Calculated properties

We ran DFT (PBE) on Re₄Se₃Te₅ (No. 156) (in the W₄Se₃Te₅ lattice) (remark: doubtful) and found that its average DOS within approximately ±0.4 eV of the Fermi level is 0.919 states/eV per atom.